Calculated properties

PET-OMAD-S (machine-learned potential) run on 2H-CuGaO2 (space group P63/mmc) finished: Debye temperature ΘD from the average sound velocity = 447.8 K
HSE06 run on Sr2Ag (space group Pnnm) finished: Debye temperature ΘD from the average sound velocity = 135.6 K
PBEsol run on zirconium palladium arsenide Zr3Pd4As4 (space group #121) finished: Debye temperature ΘD from the average sound velocity = 278.4 K
PBEsol run on yttrium indium copper oxide YInCu2O4 (space group #187), 2/2 superlattice finished: Debye temperature ΘD from the average sound velocity = 338.4 K
PBEsol run on calcium magnesium telluride Ca2MgTe3 (space group #164) finished: Debye temperature ΘD from the average sound velocity = 253.7 K
HSE06 run on titanium vanadium carbide TiV2C (space group #63) finished: Debye temperature ΘD from the average sound velocity = 676.3 K
PBEsol run on In4P2NSb (space group #156) finished: Debye temperature ΘD from the average sound velocity = 231.4 K
PBEsol run on Ba2SnF8 (space group C2/m) finished: Debye temperature ΘD from the average sound velocity = 220.3 K
HISS run on Al2STe2 (space group #44) finished: Debye temperature ΘD from the average sound velocity = 229.4 K
PBEsol run on ordered NaBeP0.5As0.5 (space group #187) finished: Debye temperature ΘD from the average sound velocity = 474.4 K
PET-OMAD-S (machine-learned potential) run on Ga5PAs3Sb (space group Imm2) finished: Debye temperature ΘD from the average sound velocity = 305.1 K
PBEsol run on ordered Al0.2Sc0.4Ga0.4N (space group #166) finished: Debye temperature ΘD from the average sound velocity = 758.8 K